DD-RSH-CAM run on TlNiInF6 (space group P312), on the lattice of TlNiGaF6 finished: maximum site-projected spin moment = 1.854 μ_B
hybrid DFT (HSE06) run on V2MoO6 (space group P-31m), +2.4% biaxial strain in the (0001) plane finished: maximum site-projected spin moment = 1.682 μ_B
LDA+U run on orthorhombic MnMg₃O₄ (space group No. 65) finished: maximum site-projected spin moment = 4.558 μ_B
DFT (r2SCAN) run on cubic ZnIrBa₂O₆ (space group No. 225) finished: maximum site-projected spin moment = 1.547 μ_B
AM05 run on tetragonal MnNaKH₆ (space group No. 129) finished: maximum site-projected spin moment = 2.976 μ_B
hybrid DFT (HSE06) run on tetragonal CrNa₃O₄ (space group No. 121) finished: maximum site-projected spin moment = 0.960 μ_B
DFT (PBEsol) run on CuMn2InS4 (space group I-42m), on the lattice of CuMn2InSe4 finished: maximum site-projected spin moment = 4.182 μ_B
HISS run on monoclinic Gd₃SbO₃ (space group No. 12), at 20 GPa (remark: not the ground state) finished: maximum site-projected spin moment = 6.892 μ_B
PBEsol+U+SOC run on trigonal Eu₂SiN₂O₂ (space group No. 164), at 2 GPa finished: maximum site-projected spin moment = 5.881 μ_B, max. abs. orbital moment on a single atom = 1.366 μ_B
DFT (r2SCAN) run on orthorhombic CrAs₂ (chromium diarsenide) (space group No. 34) finished: maximum site-projected spin moment = 2.795 μ_B
hybrid DFT (HSE06) run on tetragonal MnAg₂SiS₄ (space group No. 121), spins 120° spiral finished: maximum site-projected spin moment = 4.254 μ_B, energy difference ΔE with respect to the FM-initialised solution = -2.599 meV per Mn atom
DFT (r2SCAN) run on monoclinic ordered CrBr₃.₅Cl₀.₅ (space group No. 8) finished: maximum site-projected spin moment = 2.829 μ_B
rev-vdW-DF2 run on W2MoVTe8 (space group P3m1), +0.75% biaxial strain in the (0001) plane finished: maximum site-projected spin moment = 0.790 μ_B, elastic strain energy = 1.190 meV/atom, mean in-plane stress σ_∥ (positive = tensile) = 1.006 GPa
vdW-DF-cx run on trigonal Co₂MgF₆ (space group No. 162) finished: maximum site-projected spin moment = 2.669 μ_B
r2SCAN+SOC run on Cs2UI6 (space group P-3m1) finished: maximum site-projected spin moment = 2.087 μ_B, max. abs. orbital moment on a single atom = 1.109 μ_B
DFT (r2SCAN) run on tetragonal MnTe (manganese telluride) (space group No. 136) (remark: not the ground state) finished: maximum site-projected spin moment = 4.356 μ_B [expt.: MnTe (NiAs type, P63/mmc): ordered moment = 5 μB (for Mn)]